Within DFT-PBEsol, KBa2TaO5 (potassium barium tantalum oxide) (Immm) (remark: doubtful) is found to have a me* of 0.65 m_e.
Within r2SCANh+SOC, MgZnIn4O8 (magnesium zinc indium oxide) (F-43m) (-0.75% axial strain in the [111] direction) is found to have a calculated smallest direct gap of 3.081 eV.
Within DFT-HSE06, AgLaOSe (P4/nmm) (-1% axial strain in the [001] direction) is found to have a lowest optical-branch frequency at the BZ center (negative for an imaginary mode) of 45.35 cm^-1.
NbRuCu (I4mm) was studied in optB88-vdW, where its formation energy per atom equals -0.08 eV atom⁻¹.
Within rVV10, Sn3TiSSe7 (P3m1) (remark: without LO-TO splitting) is found to have a highest phonon wavenumber at q = 0 (without LO–TO splitting) of 294 cm^-1.
Within DFT-r2SCAN, La2NiZnC (lanthanum nickel zinc carbide) (P4/mmm) is found to have a ρλ product along [001] of 8.252 10⁻¹⁶ Ω m².
SrSnN (strontium tin nitride) (P4/nmm) was studied in rVV10, where its volume equals 21.8 Å³ per atom.
Pb2SnCdSe4 (Pm) was studied in MACE-MPA-0 (machine-learned potential), where its lowest optical-branch frequency at the BZ center (negative for an imaginary mode) equals 17.18 cm^-1.
Within DFT-PBEsol, CaMgS2 (P4/mmm) (+2.4% biaxial strain in the (001) plane) is found to have a strain energy per atom of 10.59 meV/atom and an average in-plane normal stress (+ tensile, − compressive) of 3.320 GPa.
Within MACE-MPA-0 (machine-learned potential), intermetallic TaRu2Pt (I-4m2) is found to have an elastic modulus C44 of 166.2 GPa, a Voigt-Reuss-Hill Poisson ratio ν_VRH of 0.293, a longitudinal wave velocity of the polycrystalline aggregate of 5.391 km s⁻¹, a polycrystalline transverse sound velocity of 2.919 km s⁻¹ and a Debye characteristic temperature from elastic data of 391.5 K.
When unstrained Au (Fm-3m) is measured, the electron–phonon coupling constant is 0.13 (femtosecond pump-probe reflectivity). Au (Fm-3m) (+2% axial strain in the [110] direction) was studied in DFT-PBEsol, where its electron-phonon coupling strength λ equals 0.172 and its electron mean free path λ (300 K) equals 35.63 nm.
Within DFT-PBEsol, Ba2WMoO8 (barium tungsten molybdenum oxide) (I-4) is found to have a relative permittivity εr (electronic contribution, averaged over directions) of 3.607, a n_avg (long-wavelength limit, mean over directions) of 1.899 and a birefringence (ne − no) of -0.001.
Within HSEsol+SOC, LaGa2Si2 (lanthanum gallium silicide) (P-3m1) is found to have a calculated band gap Eg of 0.00 eV.
Within MS-PBEl, Cd3Ir2Ag (P4/mmm) is found to have a volume of 17.1 Å³ per atom.
InSbGeTe4 (R3m) was studied in B3LYP, where its calculated band gap Eg equals 0.79 eV.
LaY2F3At6 (Cm) was studied in r2SCAN+D3(BJ), where its volume equals 30.9 Å³ per atom.
CsPbBr3 (cesium lead bromide) (I4/mcm) (biaxially strained by +0.8% in the (110) plane) was studied in DFT-HSE06, where its calculated smallest direct gap equals 2.515 eV.
GdHBr2 (P63/mmc) was studied in LDA+U, where its magnetic moment per atom equals 1.75 μB per atom.
SnBa6GeO2 (Fm-3m) was studied in vdW-DF3-opt1, where its volume equals 30.7 Å³ per atom.
Mn2La2O3Te2 (I4/mmm) was studied in DFT-HSE06, where its a-axis lattice constant equals 4.176 Å, its unit-cell edge length c equals 20.78 Å, its mass density equals 6.331 g/cm^3, its average nearest-neighbor distance equals 2.423 Å, its d_min(La–first shell) equals 2.394 Å and its longest La–neighbour distance in the first coordination sphere equals 2.394 Å.
Within DFT-r2SCAN, Sn3Si7 (tin silicide) (I-4m2) is found to have a formation energy per atom of 0.14 eV atom⁻¹.
Within DFT-r2SCAN, wolframite-type InVO4 (P2/c) is found to have a smallest separation between any indium atom and another atom of 2.080 Å.
Zr2Hf2S3Se5 (P3m1) (biaxially strained by +3% in the (0001) plane) was studied in rev-vdW-DF2, where its strain energy per atom equals 18.95 meV/atom and its average in-plane normal stress (+ tensile, − compressive) equals 4.032 GPa.
intermetallic YCuTl5 (P4/mmm) (lattice parameters set to YCuIn5 values) was studied in HSEsol, where its lowest optical-branch frequency at the BZ center (negative for an imaginary mode) equals 50.73 cm^-1.